First-principles data

[RPBE//rev-vdW-DF2] CF2O* dissociation to CF2* + O* at the (110) surface of tungsten: intrinsic activation energy of the surface step, from the adsorbed reactant = 0.03 eV, ETS − E(gas-phase reactant) = -0.36 eV
[r²SCAN+rVV10] polar orthorhombic (Pca21) Hf0.25Zr0.75O2 with Y on 12.5% of the cation sites and compensating vacancies on 3.12% of the O sites, stress-free, one quasi-random Zr21Hf7Y4O62 cell (remark: a more distorted form of the stress-free polar phase is lower): mean Bader charge on Y atoms = 2.25 e, mean Bader charge on Zr atoms = 2.68 e, mean Bader charge on Hf atoms = 2.72 e, mean Bader charge on O atoms = -1.36 e